Ba$_{7}$NiTa$_{16}$O$_{48}$ (Cm, #8) by DFT-PBEsol → formation energy -2.9 eV/atom
LuNi$_{2}$Si$_{2}$ (I4/mmm, #139) by DFT (r2SCAN) → formation energy -0.8 eV/atom
FeVTe2 (P21/c) by DFT (r2SCAN) → formation energy -0.4 eV/atom
BaCd11 (I41/amd) by DFT (r2SCAN) → formation energy -0.2 eV/atom
HfTaB$_{2}$ (Amm2, #38) by DFT (r2SCAN) → formation energy -0.8 eV/atom
Zr$_{5}$Ge$_{2}$As$_{2}$ (Cmce, #64) by DFT (r2SCAN) → formation energy -1.1 eV/atom
Nb$_{2}$PdSn (Immm, #71) by DFT (r2SCAN) → formation energy -0.3 eV/atom
Rh$_{3}$Cu$_{2}$Sb (P$\bar{6}$2m, #189) by r2SCAN+rVV10 → formation energy -0.1 eV/atom
Co2SiO4 (Pnma) by DFT (r2SCAN) → formation energy -1.9 eV/atom [experimental value: formation enthalpy -1411 kJ/mol (orthorhombic)]
Ba$_{2}$Zr$_{3}$MoF$_{20}$ (P1, #1) by DFT (r2SCAN) → formation energy -3.9 eV/atom
Ag2ZnSiTe2Se2 (C2) by r2SCAN+rVV10 → formation energy -0.3 eV/atom
SrSb2 (C2/m) by DFT (r2SCAN) → formation energy -0.7 eV/atom